DFT results

amorphous indium zinc oxide with an atomic In:Zn ratio of 2:1, In atom (bonded to 5 O; to 6 O without the defect; 2.36 Å from the defect) at an O vacancy (charge 0; the missing O was bonded to 4 In; nearest metals In at 1.4 Å, In at 2.0 Å, In at 2.4 Å, In at 2.8 Å and Zn at 3.7 Å) by r²SCAN (remark: not checked against measurements; a learned potential made the glass; with the core hole its sign may differ) => initial-state In 1s core-level binding energy shift relative to the In average in the defect-free film 0.40 eV, initial-state contribution to the In 1s binding energy shift, referenced to the same atom with no defect present 0.37 eV